The reaction O-H* + HfI4 → O-HfI3* + HI at a full inhibitor layer of (dimethylamino)trimethylsilane (bound by SiMe3(NMe2) + H* → SiC3H9* + C2H7N; 2.5 per nm²) on amorphous HfO2 with 6.7 OH per nm² (1.19 nm² cell, gas at 10 Pa) was studied in transition-state theory on ωB97M-V//r2SCAN+rVV10 (remark: not checked against measurements; one patch of a glass that a learned potential made; with estimated vibrations), where its decadic logarithm of the rate coefficient in s⁻¹ for reaction out of the adsorbed state at 250 °C equals -1.0.
The reaction Ru(CO)3(tmm·H)* + H2 → Ru(CO)2(tmm·H)(H2)* + CO on a-TiO$_{2}$ (4.1 OH/nm²) after the reaction O-H* + Ru(tmm)(CO)$_{3}$ → O-Ru(CO)$_{3}$(tmm·H)* (1.46 nm² periodic slab, gas held at 10 Pa) was studied in transition-state theory on HSE06-D3(BJ)//r2SCAN+rVV10 (remark: not checked against measurements; a lower path may exist; one patch of a glass that a learned potential made; with estimated vibrations), where its decadic logarithm of the rate coefficient in s⁻¹ for reaction out of the adsorbed state at 250 °C equals -1.6.
Within transition-state theory on HSE06-D3(BJ)//r2SCAN+rVV10, the reaction O-H* + Mo(C6H6)2 → O-Mo(C6H6)(C6H6·H)* on amorphous WO$_{3}$ with 4.1 OH/nm² (model of the native oxide on W) (1.46 nm² periodic slab, gas held at 10 Pa) (remark: r2SCAN+rVV10 missed its lab check on sticking probabilities; a lower path may exist; a spin crossing wasn't calculated; an electron probably moves on adsorption; its electronic state is in doubt; may be too low, as electrons probably enter the slab's coarsely sampled conduction band; one patch of a glass that a learned potential made; the adsorbed molecule is an ion; the path was followed in a higher electronic state; with estimated vibrations) is found to have a decadic logarithm of the rate coefficient in s⁻¹ for reaction out of the adsorbed state at 250 °C of 1.9.
The reaction O-H* + Ru(EtCp)2 → O-Ru(EtCp)* + EtCpH (Ru(EtCp)2 = bis(ethylcyclopentadienyl)ruthenium) at a full inhibitor layer of 1,2,4-triazole (bound by triazole + OH* → C2H2N3* + H2O; 3.4 per nm²) on amorphous SiO$_{2}$ with 4.1 OH/nm² (1.45 nm² periodic slab, gas held at 10 Pa) was studied in transition-state theory on ωB97M-V//r2SCAN+rVV10 (remark: not checked against measurements; from a constrained structure, not a true saddle; one patch of a glass that a learned potential made; the slab has a lower form; with estimated vibrations), where its decadic logarithm of the rate coefficient in s⁻¹ for reaction out of the adsorbed state at 250 °C equals -49.8.
Within transition-state theory on rev-vdW-DF2//r2SCAN+rVV10, the reaction O-H* + MoO2Cl2 → O-MoO2Cl* + HCl at a full inhibitor layer of ethanethiol (bound by EtSH + OH* → C2H5S* + H2O; 4.5 per nm²) on amorphous Al$_{2}$O$_{3}$ with 7.2 OH/nm² (1.11 nm² periodic slab, gas held at 10 Pa) (remark: not checked against measurements; an unconfirmed saddle; one patch of a glass that a learned potential made; the slab has a lower form; with estimated vibrations) is found to have a decadic logarithm of the rate coefficient in s⁻¹ for reaction out of the adsorbed state at 400 °C of 2.4.
The reaction [C2H3O2]* + Hf(OiPr)4 → OiPr* + [C2H3O2]Hf(OiPr)3* (Hf(OiPr)4 = tetraisopropoxohafnium) at a full inhibitor layer of acetic acid (bound by AcOH → C2H3O2* + ½ H2; 7.4 per nm²) on clean W(110) (1.48 nm² periodic slab, gas held at 10 Pa) was studied in transition-state theory on optB88-vdW//r2SCAN+rVV10 (remark: not checked against measurements; from a constrained structure, not a true saddle; with estimated vibrations), where its decadic logarithm of the rate coefficient in s⁻¹ for reaction out of the adsorbed state at 250 °C equals -58.0.
Within transition-state theory on optB88-vdW//r2SCAN+rVV10, the reaction [CH3O3S]* + Ru(EtCp)2 → EtCp* + [CH3O3S]Ru(EtCp) (Ru(EtCp)2 = bis(ethylcyclopentadienyl)ruthenium) at a full inhibitor layer of methanesulfonic acid (bound by MeSO3H + NH2* → CH3SO3* + NH3; 3.4 per nm²) on amorphous Si3N4 with 4.3 NH2 and 4.3 NH per nm² (1.16 nm² cell, gas at 10 Pa) (remark: not checked against measurements; from a constrained structure, not a true saddle; its edge-sharing tetrahedra may be unusually reactive; one patch of a glass that a learned potential made; the slab has a lower form; with estimated vibrations) is found to have a decadic logarithm of the rate coefficient in s⁻¹ for reaction out of the adsorbed state at 250 °C of -43.2.
The reaction O-H* + Hf(MeCp)2Me2 → O-Hf(MeCp)Me2* + MeCpH (Hf(MeCp)2Me2 = dimethylbis(methylcyclopentadienyl)hafnium) on monoclinic ZrO$_{2}$($\bar{1}$11), hydroxylated (4.5 bridging OH per nm²) (1.33 nm² periodic slab, gas held at 10 Pa) was studied in transition-state theory on ωB97M-V//r2SCAN+rVV10 (remark: r2SCAN+rVV10 missed its lab check on sticking probabilities; a lower path may exist; with estimated vibrations), where its decadic logarithm of the rate coefficient in s⁻¹ for reaction out of the adsorbed state at 250 °C equals -0.8.